Formula  Space group  Case  Method  Remark  Result
Al3Ga2BAs6  Cm  under biaxial strain of +2.4% in the (010) plane, other dimensions fixed  HSE  -  computed minimum direct band gap 1.186 eV
SrEu4Mg  P4/mmm  on the lattice of SrCa4Mg  r²SCAN  -  c44 14.35 GPa; largest single-site spin moment (m_max) 7.511 μ_B; ν_VRH 0.261; longitudinal wave velocity of the polycrystalline aggregate 2.407 km s⁻¹; isotropic aggregate V_S 1.369 km s⁻¹; Debye temperature from elastic constants 131.1 K
ordered NiGe0.25Si0.75  P4mm  -  MACE-MPA-0 (machine-learned potential)  -  lowest q = 0 optical phonon frequency ν_opt (minus sign if imaginary) 21.69 cm-1
Hf5Zn  P4/mmm  -  MACE-MPA-0 (machine-learned potential)  without LO-TO splitting  ω_max(Γ) 148 cm-1
H5AsCl2  Imm2  -  PBEsol+D3  -  m_e* 0.53 m₀
C2H6Br5SeTa  Cmc21  (100) biaxial strain, ε = +0.8%  r2SCAN+rVV10  doubtful  m_e* 3.70 m₀
LiCu2Au  I-4m2  -  r2SCAN+SOC  -  density of electronic states g(E) within roughly 0.2 eV on either side of the Fermi level 0.250 states/eV per atom; average electron speed at the Fermi level 9.916 10⁵ m/s
Al2Ni3Co  Pmmm  parallel magnetic moments  GGA-PBEsol  -  atomic volume 11.3 Å^3/atom
rutile VO2  P42/mnm  +3% uniaxial strain along [110]  GGA-PBEsol  -  density of electronic states g(E) within roughly 0.2 eV on either side of the Fermi level 0.539 states/eV per atom; near-E_F spin polarization 75.72 %; largest single-site spin moment (m_max) 1.028 μ_B; E(ε) − E(0) 11.65 meV per atom; σ (uniaxial, tension positive) 12.76 GPa
SnLi2MgS4  P-42m  -  DFT-LDA  -  directionally averaged hole effective mass (harmonic mean) 0.696 m₀
Ti10B5CSi4  Pm  -0.5% uniaxial strain parallel to [100]  GGA-PBEsol  -  density of electronic states g(E) within roughly 0.4 eV on either side of the Fermi level 0.489 states/eV per atom; E(ε) − E(0) 0.168 meV per atom; σ (uniaxial, tension positive) -0.720 GPa
Sr2Mo2NO5  P4/mmm  -  GGA-PBEsol  -  c33 396.6 GPa; c44 84.37 GPa; ν_VRH 0.281; longitudinal wave velocity of the polycrystalline aggregate 7.422 km s⁻¹; isotropic aggregate V_S 4.093 km s⁻¹; Debye temperature from elastic constants 588.3 K